tetragonal Nb₇Ge (space group I4/mmm) | MACE-MPA-0 (machine-learned potential) | lowest Γ-point phonon frequency excluding acoustic modes (imaginary reported as negative) 90.86 cm^-1
cubic BaSrCrSnO₆ (space group F4̄3m), +3% biaxial strain in the (001) plane | DFT-r2SCAN | DOS near EF (about ±0.2 eV) 0.398 states/eV per atom | spin polarization P close to the Fermi level 100 % | max. atomic spin moment ms 2.122 μ_B | E_strained − E_unstrained 18.09 meV per atom | mean biaxial stress (tension positive) 8.083 GPa
In4MnPd5 (space group P4/mmm) | SevenNet-l3i5 (machine-learned potential) (remark: not the ground state) | lowest Γ-point phonon frequency excluding acoustic modes (imaginary reported as negative) 34.72 cm^-1
rhombohedral Ga₄B₃As₇ (space group R3m) | PET-OMAD-S+D3(BJ) (machine-learned potential) | K0 87 GPa
rhombohedral InAl₄As₄Sb (space group R3m) | MACE-MPA-0 (machine-learned potential) | E_form -0.34 eV/atom
trigonal HfPt₂S₂Se₄ (space group P3m1) | HSE06+D3 | unit-cell edge length a 3.661 Å | unit-cell edge length c 16.95 Å | density ρ 8.006 g cm⁻³ | average distance from each atom to its closest neighbor 2.497 Å | shortest bond length from Pt to its first coordination sphere 2.415 Å | largest Pt–ligand distance in the first coordination shell 2.489 Å
rhombohedral Ni₃AgCu₂In₂ (space group R3m) | DFT-PBEsol | DOS near EF (about ±0.2 eV) 0.555 states/eV per atom
orthorhombic Ca₂MgRh₂ (space group Immm) | PET-OMat-S (machine-learned potential) | E_form -0.40 eV/atom
monoclinic HfTaSi₄C₆ (space group Cm) | MACE-MPA-0 (machine-learned potential) | K0 159 GPa
UAuSb2 (space group P4/nmm), +3% biaxial strain in the (001) plane, other dimensions held | SevenNet-0 (machine-learned potential) | E_strained − E_unstrained 21.87 meV per atom | mean biaxial stress (tension positive) 4.591 GPa
TaWIr6 (space group P-6m2), +1% biaxial strain in the (0001) plane | DFT-r2SCAN | DOS near EF (about ±0.2 eV) 0.438 states/eV per atom | E_strained − E_unstrained 6.272 meV per atom | mean biaxial stress (tension positive) 6.989 GPa
MoCr4In (space group F-43m), on the lattice of MoCr4Al | PET-OMat-S (machine-learned potential) | polycrystalline shear modulus in the Voigt-Reuss-Hill approximation 106.8 GPa | VRH-averaged elastic modulus E 282.7 GPa | elastic stiffness constant C11 393.7 GPa | elastic stiffness constant C12 202.7 GPa | elastic stiffness constant C44 115.1 GPa | Poisson's ratio (Hill) 0.323
monoclinic Zr₄TiS₅ (space group C2/m) | DFT-r2SCAN | DOS near EF (about ±0.2 eV) 0.538 states/eV per atom
CdHgZn2Te4 (space group Aem2), Cm order with 62% unlike pairs | Stillinger-Weber (force field) | polycrystalline shear modulus in the Voigt-Reuss-Hill approximation 18.75 GPa | VRH-averaged elastic modulus E 49.76 GPa | highest Γ-point phonon frequency of the simulation cell 267.3 cm^-1 | configurational energy relative to the ordered Pm structure containing 46% unlike pairs -1.111 meV per atom | Poisson's ratio (Hill) 0.327 | speed of sound (longitudinal, polycrystalline) 3.376 km s⁻¹
hexagonal Ag₂Sn₃ (space group P6₃/mmc) | PET-OMAD-S (machine-learned potential) | E_form 0.00 eV/atom
trigonal NaMgAsI₆ (space group P312) | DFT-PBEsol | E_form -0.90 eV/atom
monoclinic C₃Si₇ (space group Cm), +2.4% biaxial strain in the (001) plane | DFT-r2SCAN (remark: doubtful) | E_strained − E_unstrained 14.49 meV per atom
MnNi5 (space group P-62m), -2.25% biaxial strain in the (0001) plane | mBEEF | magnetic moment per atom 1.14 μB/atom
fluorite-type SnO₂ (space group Fm3̄m) | TM (remark: doubtful: it includes the strain energy of another functional's geometry) | E_form -1.65 eV/atom; vs expt.: SnO2 (tetragonal, P42/mnm): formation enthalpy -577.6 kJ/mol, or -1.995 eV/atom (298.15 K)
ScGeSe3 (space group Cmc21) | MS-B86bl (remark: doubtful: it includes the strain energy of another functional's geometry) | E_form -0.89 eV/atom
BaCaZr2O6 (space group P4/mmm) | DFT-HSE06 | calculated lowest direct bandgap 4.856 eV
orthorhombic SnSi₂ (space group Pmna), +3% uniaxial strain along [010] | DFT-HSE06 | calculated E_gap 0.00 eV
triclinic GaSe₂ (space group P1), +2.4% uniaxial strain along [100], other dimensions held | SCAN | calculated lowest direct bandgap 0.919 eV
monoclinic ScIn₄ (space group P2₁/m), on the lattice of YIn4 | HSEsol | calculated E_gap 0.00 eV
MgPb4S5 (space group R-3m), -1% uniaxial strain along [11-20] | DFT-HSE06 | calculated lowest direct bandgap 1.071 eV | E_strained − E_unstrained 0.530 meV per atom | σ_uniaxial (tensile > 0) -0.649 GPa
rhombohedral InScZnO₄ (space group R3m), -1% biaxial strain in the (0001) plane | DFT-PBEsol | average electron effective mass 0.27 m₀
Co4Pd (space group I4/mmm), -0.75% biaxial strain in the (100) plane | DFT-PBEsol | volume 11.3 Å³/atom
C10H18 (space group P21/c), at 1.5 GPa | r2SCAN+D3(BJ) (remark: doubtful) | average electron effective mass 1.67 m₀
orthorhombic K₂Pd₂CoS₄ (space group Fmmm), spins alternating (100) planes | DFT-PBEsol | magnetic moment per atom 0.00 μB/atom
triclinic C₁₆H₁₁N₃ (space group P1̄) | rVV10 | hole effective mass (harmonic mean over directions) 2.416 m₀
orthorhombic V₅Si (space group Cmmm), -2% biaxial strain in the (001) plane | DFT-r2SCAN | unit-cell edge length a 3.997 Å | length of lattice vector b 12.04 Å | unit-cell edge length c 3.219 Å | density ρ 6.061 g cm⁻³ | average distance from each atom to its closest neighbor 2.532 Å | shortest bond length from Si to its first coordination sphere 2.566 Å
monoclinic MnAlCl₆ (space group C2/m) | DFT-HSE06 | calculated E_gap 1.32 eV